Computed values

At the r²SCAN level, a (211)-oriented Rh2ZrY surface (Fm-3m, cubic) shows a work function Φ of 3.3 eV.
According to GGA-PBEsol, Pb2Hf3B4 (P-6m2, hexagonal) has a modulus of rigidity (G) of 68 GPa and an E of 166 GPa.
According to r²SCAN, a (01-12)-oriented Al4Ga3SbAs6 surface (R3, rhombohedral) has a γ_surf of 0.9 J/m^2.
According to HSE, RbZn2VMoO8 (P21/c) has a theoretical energy gap of 4.4 eV.
At the r²SCAN level, Ag5Cu2Pt (P4/mmm, tetragonal) shows a modulus of rigidity (G) of 43 GPa and an E of 117 GPa.
At the r²SCAN level, GeSi8 (I41/amd) shows a V/N of 20 Å^3/atom.
According to HSE, IrTaO4 (I41md) has a theoretical energy gap of 2.5 eV.
At the r²SCAN level, InAu (P63/mmc, hexagonal) shows a modulus of rigidity (G) of 11 GPa and an E of 32 GPa.